{"compound": "Sr2MgBi2", "space_group": "Cmc2_1", "method": "DFT (LDA)", "electron effective mass [electron masses]": 0.05}
{"compound": "MoSi2-type Au2Al", "system": "-1% biaxial strain in the (001) plane", "method": "HSE12", "lowest optical phonon at the zone centre (negative if imaginary) [cm⁻¹]": 88.09}
{"compound": "Nb3VS10", "space_group": "Pm", "method": "r2SCAN+D3(BJ)", "volume [Å³ per atom]": 22.4}
{"compound": "MgSnSe2", "space_group": "R-3m", "system": "at 2 GPa", "method": "DFT (LDA)", "volume [Å³ per atom]": 22.7}
{"compound": "Sr2Ca4TeSe4S", "space_group": "C2", "method": "optB86b-vdW", "remark": "doubtful: it includes the strain energy of another functional's geometry", "energy of mixing from Sr2Ca4TeSe5 and Sr2Ca4TeS5 in the C2 structure [meV/atom]": 1.623}
{"compound": "Li2RaGeSe4", "space_group": "I-42m", "system": "+1.6% biaxial strain in the (001) plane, other dimensions held", "method": "PET-MAD-S 1.6 (machine-learned potential)", "lowest optical phonon at the zone centre (negative if imaginary) [cm⁻¹]": 52.90}
{"compound": "Fe5Ga", "space_group": "C2/m", "system": "+1.6% uniaxial strain along [010]", "method": "DFT (r2SCAN)", "longest distance from Fe to its first shell of neighbours [Å]": 2.965, "mean transverse strain [%]": -0.376}
{"compound": "Y2Co2In", "space_group": "Immm", "method": "PET-OMat-S (machine-learned potential)", "formation energy [eV per atom]": -0.32}
{"compound": "Sr2GeSiN4", "space_group": "I-4", "method": "optB88-vdW", "formation energy [eV per atom]": -1.20}
{"compound": "TaZrWMo", "space_group": "P4mm", "method": "DFT (PBEsol)", "density of states within about 0.2 eV of the Fermi level [states/eV per atom]": 1.162, "mean Fermi velocity [10⁵ m/s]": 4.856, "shear modulus (Hill average) [GPa]": 47.32, "Young's modulus (Hill average) [GPa]": 131.6, "elastic constant C11 [GPa]": 286.5, "elastic constant C12 [GPa]": 178.7}
{"compound": "CsIO3", "space_group": "Pmn2_1", "method": "DFT (r2SCAN)", "onset of strong absorption (10 per μm) [eV]": 4.053, "reflectance at 589 nm [%]": 10.65, "refractive index at 589 nm": 1.969, "extinction coefficient at 589 nm": 0.000, "refractive index at 193 nm": 1.802, "extinction coefficient at 193 nm": 0.673}
{"compound": "Al3NPAs", "space_group": "P3m1", "system": "-1% uniaxial strain along [1-100]", "method": "CAM-B3LYP", "theoretical smallest direct gap [eV]": 2.889, "energy relative to the unstrained cell [meV/atom]": 0.899, "uniaxial stress, positive in tension [GPa]": -1.563}
{"compound": "SnSi7C8", "space_group": "F-43m", "method": "vdW-DF2", "shear modulus (Hill average) [GPa]": 161.5, "Young's modulus (Hill average) [GPa]": 370.1, "elastic constant C11 [GPa]": 334.3, "elastic constant C12 [GPa]": 94.11, "elastic constant C44 [GPa]": 196.9}
{"compound": "MgHfNi4", "space_group": "F-43m", "method": "MACE-MPA-0 (machine-learned potential)", "bulk modulus [GPa]": 165}
{"compound": "Li6S2Se", "space_group": "I4/mmm", "system": "+0.75% biaxial strain in the (001) plane", "method": "PET-OMAD-S+D3(BJ) (machine-learned potential)", "volume [Å³ per atom]": 15.0}
{"compound": "TaHfW3", "space_group": "I4mm", "system": "on the lattice of TaNbW3", "method": "rMS-RPBEl", "density of states within about 0.2 eV of the Fermi level [states/eV per atom]": 0.804}
{"compound": "YGaO2S", "space_group": "P4mm", "method": "WC", "theoretical band gap [eV]": 1.84}
{"compound": "Sn2Si3Ge5", "space_group": "R3m", "method": "DFT (PBEsol)", "formation energy [eV per atom]": 0.08}
{"compound": "SrMg2Sn2", "space_group": "I4/mmm", "system": "+1.2% uniaxial strain along [110]", "method": "vdW-DF-cx", "density of states within about 0.2 eV of the Fermi level [states/eV per atom]": 0.377, "energy relative to the unstrained cell [meV/atom]": 0.591, "uniaxial stress, positive in tension [GPa]": 0.544}
{"compound": "Sb2Te5", "space_group": "Fdd2", "method": "DFT (PBEsol)", "electron effective mass [electron masses]": 0.62}
{"compound": "hcp Al", "space_group": "P6_3/mmc", "method": "rev-vdW-DF2", "density of states within about 0.4 eV of the Fermi level [states/eV per atom]": 0.429}
{"compound": "MgGa2Se3Te", "space_group": "P1", "system": "+1.5% uniaxial strain along [010]", "method": "vdW-DF2", "theoretical smallest direct gap [eV]": 0.997}
{"compound": "MnFeAl2", "space_group": "P4/mmm", "system": "+2% biaxial strain in the (100) plane, other dimensions held", "method": "hybrid DFT (HSE06)", "density of states within about 0.2 eV of the Fermi level [states/eV per atom]": 0.328, "spin polarisation near the Fermi level [%]": -39.96, "largest spin moment on one atom [μB]": 3.706, "energy relative to the unstrained cell [meV/atom]": -13.46, "mean in-plane stress, positive in tension [GPa]": -0.277}
{"compound": "Sc3NiAu2", "space_group": "P4/mmm", "system": "on the lattice of Sc3NiZn2", "method": "DFT (r2SCAN)", "mean distance to the nearest neighbour [Å]": 2.807, "mean distance from the Au site to its 14 nearest neighbours [Å]": 3.053}
{"compound": "In3AlNAs3", "space_group": "Cm", "method": "DFT (PBEsol)", "density [g/cm³]": 5.583, "mean distance to the nearest neighbour [Å]": 2.351, "lattice constant a [Å]": 13.50, "lattice constant b [Å]": 3.912, "lattice constant c [Å]": 7.008, "β of the conventional cell [°]": 101.2}
{"compound": "IrPtSn4", "space_group": "P4/mmm", "method": "PET-OMat-S (machine-learned potential)", "remark": "without LO-TO splitting", "highest zone-center phonon [cm⁻¹]": 163}
{"compound": "HfZrZnIn", "space_group": "P4mm", "system": "on the lattice of HfTiZnIn", "method": "mBEEF", "density of states within about 0.2 eV of the Fermi level [states/eV per atom]": 0.776, "mean Fermi velocity [10⁵ m/s]": 3.192}
{"compound": "AlGaO3", "space_group": "Cmc2_1", "method": "HSE06+D3(BJ)", "formation energy [eV per atom]": -2.50}
{"compound": "ScInAl2N4", "space_group": "R-3m", "method": "PET-OMat-S+D3(BJ) (machine-learned potential)", "elastic constant C44 [GPa]": 131.8, "Poisson's ratio (Hill average)": 0.219, "longitudinal speed of sound in a polycrystal [km/s]": 8.539, "transverse speed of sound in a polycrystal [km/s]": 5.121, "elastic Debye temperature [K]": 781.0}
{"compound": "AuAlI4", "space_group": "I-4", "method": "DFT (LDA)", "electron effective mass [electron masses]": 0.26}
{"compound": "Mo4Pt3Cu", "space_group": "Cmm2", "method": "DFT (PBEsol)", "lowest optical phonon at the zone centre (negative if imaginary) [cm⁻¹]": 99.70, "electron-phonon coupling constant λ": 0.380, "electrons' mean free path at 300 K [nm]": 5.361}
{"compound": "Sb2Ge2O7", "space_group": "C2/m", "system": "at 12 GPa", "method": "DFT (r2SCAN)", "remark": "without LO-TO splitting", "highest zone-center phonon [cm⁻¹]": 932}